## hcp Ti bicrystal boundary of symmetric tilt type, GB plane (202̄1), tilt axis [12̄10]
r2SCAN results
remark: this method missed its lab check
grain boundary energy per unit area: 0.504 J/m²
interfacial excess volume per unit area: -0.04 Å

## single Mg atom on freestanding graphene with a divacancy reconstructed into three pentagons and three heptagons, where it lands, in a periodic sheet of 70 atoms
r²SCAN+rVV10 results
WF, atom side: 4.47 eV